DFT results

| Crystal | Space group | Method | Remark | Result |
|---|---|---|---|---|
| Ba4ZrTi3O12 | R3m | hybrid DFT (HSE06) | - | computed E$_{g}$ 3.6 eV |
| Na2TaH5 | R-3m | DFT (r2SCAN) | - | net magnetization 0.0 μB per atom |
| niobium tin hydride Nb$_{3}$SnH | Ama2 | DFT (r2SCAN) | - | E$_{f}$ -0.3 eV/atom |
| NaSnI3 | Imm2 | r2SCAN with spin-orbit coupling | - | r²SCAN spin-splitting energy ΔE at the VBM 18 meV; conduction-band-edge spin splitting calculated with r²SCAN 0.000 meV; α$_{R}$ (CBM, r2SCAN) 0.03 eV Å; valley splitting at the valence band maximum (r2SCAN) 18 meV |
| KGeI3 | Pnma | r2SCAN+rVV10 | without LO-TO splitting | highest optical phonon frequency at Γ 173 1/cm |
| Ca3La(BO3)3 | Amm2 | DFT (PBEsol) | - | average volume per atom 13 Å³/atom |
| K$_{4}$P$_{3}$H$_{7}$ | R3 | DFT (r2SCAN) | - | E$_{f}$ -0.3 eV/atom |
| LiBeP | P4/nmm | DFT (r2SCAN) | - | net magnetization 0.0 μB per atom |
| tin tantalum selenide SnTaSe$_{2}$ | P$\bar{6}$m2 | DFT (PBE) | - | net magnetization 0.0 μB per atom |
| beryllium scandium bromide BeScBr | P$\bar{3}$m1 | r2SCAN+rVV10 | - | E$_{f}$ -1.0 eV/atom |
| AgHg2InTe4 | I-42m | r2SCAN+rVV10 | - | average volume per atom 34 Å³/atom |
| Ag$_{2}$Mo$_{2}$O$_{7}$ (silver dimolybdate) | P$\bar{1}$ | DFT (r2SCAN) | - | mass density 5.90 g/cm^3; energy relative to competing phases 0 meV per atom; E$_{coh}$ per atom 4.95 eV/atom |